Computed values

| Compound | Symmetry | System | Theory | Work function [eV] |
|---|---|---|---|---|
| tetragonal Bi2Cu2O2TeS | P4mm | (101) surface plane, outermost layer Te, subsurface O | DFT (r2SCAN) | 4.41 |
| Sc6N5 | C2/m | (010) surface, ending in half a plane of Sc2N over Sc2N2 | DFT (r2SCAN) | 2.64 |
| SrAg2InGe | Imm2 | (103) surface, ending in half a plane of In over Ge | DFT (r2SCAN) | 3.44 |
| monoclinic La2C2Cl | C2/c | (101) surface plane, outermost layer La, subsurface C2Cl | DFT (r2SCAN) | 1.61 |
| ErCuGe | P63mc | (10-10) surface, ending in half a plane of Er over CuGe | DFT (r2SCAN) | 2.40 |
| tetragonal Cu2MnAlSe4 | I-4 | (110) surface plane, outermost layer CuMnSe2, subsurface CuAlSe2 | DFT (r2SCAN) | 5.59 |
| CrV3Se6 | P-1 | (03-1) surface, ending in CrV3Se6 over CrV3Se6 | DFT (r2SCAN) | 5.27 |
| tetragonal ScHfSb | P4/nmm | (001) surface plane, outermost layer Sc, subsurface Sb | DFT (r2SCAN) | 2.84 |